We ran r2SCAN on a W atom occupying an Al lattice site in niobium trialuminide (I4/mmm) (most favorable crystallographically distinct site, rich conditions limited only by the pure elements or spontaneous vacancies, no other intermetallics or compounds included) (remark: not checked against measurements) and found that its dissolution energy of W from bulk W (Nb-rich) is 1.71 eV and its dissolution energy of W from bulk W (Al-rich) is 2.36 eV.

When a near-interface Ga dangling bond backed by three N, Al2O3 on Al0.25Ga0.75N(0001) (0.9 Å into the Al0.25Ga0.75N from interface 1, the Ga face, (0001), of Al0.25Ga0.75N against Al2O3, total charge 0, reaction: Ga• + HF → Ga-F + H) is calculated with RPBE (remark: one path at one site in one model; not checked against measurements), the reaction energy at infinite separation of reactants and products is 1.01 eV.

We ran ωB97M-V//ωB97X-D3(BJ) on the ScCl3···CH3SH precursor complex on the gas-phase protolysis pathway to Sc(CH3S)Cl2 + HCl (singlet state) (remark: not checked against measurements) and found that its relative enthalpy at 298 K (vs. separated reactants) is -109.2 kJ/mol.

When CH3CH(CH3)OH* → CH3CH(CH2)OH* + H* on Ru(0001) precovered with 2.9 PF3/nm² (A = 1.02 nm²) is calculated with r2SCAN+rVV10//rev-vdW-DF2 (remark: the same calculation in rev-vdW-DF2 missed its lab check on clean surfaces' barriers), the intrinsic activation energy of the surface step, from the adsorbed reactant is 0.51 eV and the ΔE_TS relative to the clean surface (gas-phase reference for both) is -0.20 eV.

We ran r2SCAN on HSE06 geometries on S on As's site next to a vacancy of Ga in zinc-blende GaAs (F-43m) (charge -1, spin 1/2, about Cs symmetry, nucleus: Ga with 4 As at 2.44 to 2.47 Å, 2.44 Å from the atom with the most spin, mean of 2 alike) and found that its local spin population from Voronoi analysis is 0.006 electrons.

When the gas-phase dissociation WCl5(OSiMe3)⁻ → WCl5 + OSiMe3⁻ is calculated with ωB97M-V//ωB97X-D3(BJ) (remark: not checked against measurements; far from the other functionals), the ΔE of dissociation at 0 K is 4.50 eV.

We ran r2SCAN + a Boltzmann size-effect model on LiRh3 (Imm2) ((011)-oriented single crystal, current in the (011) plane at 90° to [100], completely diffuse boundary scattering at the surfaces) (remark: not checked against measurements; its bulk resistivity comes from a calculation that missed its lab check) and found that its resistivity at 295 K for a film thickness of 5 nm is 27.6 uOhm cm, its resistivity at 295 K for a film thickness of 10 nm is 22.2 uOhm cm and its resistivity at 295 K for a film thickness of 20 nm is 19.5 uOhm cm.

We ran PBEsol on the band of the O-H stretch of weakly hydrogen-bonded OH bonded to two Hf (one mode per cell) at the reacting site after the step O-H* + MoO2Cl2 → O-MoO2Cl* + HCl on hydroxylated monoclinic HfO2(001) slab carrying 7.6 bridging OH groups per square nanometer (simulation cell of 1.1 nm²) (remark: not checked against measurements; the product may have lower forms) and found that its IR band intensity per simulation cell (electric field along the surface normal) is 39 km/mol.